{"formula": "fluorite-type SiO2", "sg": "Fm-3m", "xc": "DFT-PBEsol", "E − E(C2) [meV atom⁻¹]": 1108}